Calculated properties

r2SCAN meta-GGA gives LaCuSi (#194) a DOS(EF) of 0.29 per eV per atom.
r2SCAN meta-GGA gives NaYbP2O7 (#14) an energy above hull (E_hull) of 4 meV atom⁻¹, a cohesive energy (E_coh) of 5.47 eV atom⁻¹, a volumetric mass density of 4.09 g/cm³ and a formation energy with SOC of -2.780 eV atom⁻¹.
r2SCAN meta-GGA gives RbK2PdF6 (#14) a mean Bader atomic volume of rubidium of 25.8 Å^3, a mean Bader atomic volume of potassium of 20.3 Å^3, a mean Bader atomic volume of palladium of 12.4 Å^3 and a mean Bader atomic volume of fluorine of 16.8 Å^3.
r2SCAN meta-GGA predicts that La2Pd3Si (#69) has a principal EFG component Vzz at the Si site of 2.07 ×10²¹ V/m² and a (Vxx − Vyy)/Vzz at the Si site of 0.33.
r2SCAN meta-GGA gives Y3HgCd3Ga2 (#189) a product of resistivity and electron mean free path along the least favourable axis of 38.5 ×10⁻¹⁶ Ω m².
HSE06 hybrid DFT predicts that BaNb3Te3 (P21/m) has a highest Nb on-site moment magnitude within atom-centered spheres of 0.39 μ_B.
r2SCAN meta-GGA predicts that SrRuIn4 (#51) has a Re εr at 633 nm wavelength of 4.7 and an imaginary relative permittivity (2nk) at 633 nm of 26.
r2SCAN meta-GGA gives Ca4MnN4 (#2) a hole mass 28° off [10−1] of 14 m_0, a hole mass 13° off [1−11] of 24 m_0 and a hole mass mh at 13° off the b-axis of 34 m_0.
r2SCAN meta-GGA predicts that Na2LiScCl6 (R3) has a Sc 3d electron count per atom (filled states) of 1.5, a Cl 3p electron count per atom (filled states) of 5.6 and an occupied Cl 3p band center relative to the valence band maximum of -1.13 eV.
r2SCAN meta-GGA gives Li2CuHfO4 (#119) a separation of the two highest valence bands in the VBM spin channel of 0.43 eV.
r2SCAN meta-GGA predicts that ScPd4Ag (#12) has a mean imaginary part of the interband dielectric function from 800 to 2500 nm of 28.
r2SCAN+rVV10 gives CuSbS3 (R-3) an energy above hull (E_hull) of 38 meV atom⁻¹, a cohesive energy (E_coh) of 3.48 eV atom⁻¹, a volumetric mass density of 4.52 g/cm³ and a formation energy with SOC of -0.242 eV atom⁻¹.